Simulation summary

cubic RbCaF3(100)/defect chalcopyrite ZnIn2Te4(001) heterointerface, fit 2 by r2SCAN+rVV10 with HSE06 band edges -> hole barrier from RbCaF3 into ZnIn2Te4 -4.80 eV, electron barrier from ZnIn2Te4 into RbCaF3 2.47 eV
ZrGe/Si(100) stack by DFT-r2SCAN -> interfacial energy σ 0.795 J/m2
Pnma SnS(100) on Fd-3m C(111) by r2SCAN+rVV10 -> shortest distance across the interface 1.98 Å
fcc Cu(110)/cubic AlSb(110) stack by r2SCAN+rVV10 (remark: this method failed a lab check: work of separation) -> interface separation energy 2.20 J/m2
cubic Li2Te(110)/tetragonal AgGaSe2(101) heterointerface by r2SCAN+rVV10 with HSE06 band edges -> hole barrier from Li2Te into AgGaSe2 -0.00709 eV, electron barrier from AgGaSe2 into Li2Te 1.52 eV
bilayer CdPb2O2Cl2 by r2SCAN+rVV10 -> separation work 0.354 J/m2, tangential stiffness 21.9 GPa/nm, van der Waals gap (nucleus to nucleus) 2.61 Å
orthorhombic CaTiO3(010)/cubic LaAlO3(100) heterointerface, fit 3 by r2SCAN+rVV10 with HSE06 band edges -> hole barrier from CaTiO3 into LaAlO3 0.187 eV, electron barrier from LaAlO3 into CaTiO3 -0.755 eV
InAs/In0.1875Al0.8125As0.375Sb0.625 heterostructure on a (001) In0.75Al0.25As substrate by HSE06 + SOC -> electron barrier from InAs into In0.1875Al0.8125As0.375Sb0.625 1.27 eV, hole barrier from InAs into In0.1875Al0.8125As0.375Sb0.625 -0.103 eV, theoretical band gap Eg of InAs 0.316 eV, theoretical band gap Eg of In0.1875Al0.8125As0.375Sb0.625 1.48 eV